[r2SCAN+rVV10] interstitial Ru inside the layer in free-standing monolayer 2H-WSe2 (remark: the same atoms are lower as another defect; such values missed their lab check): transition level above valence band (+1/0) = 0.05 eV, transition level below conduction band (+1/0) = 1.65 eV, transition level relative to the vacuum level (+1/0) = -5.29 eV, transition level above valence band (0/-1) = 1.16 eV, transition level below conduction band (0/-1) = 0.54 eV, transition level relative to the vacuum level (0/-1) = -4.19 eV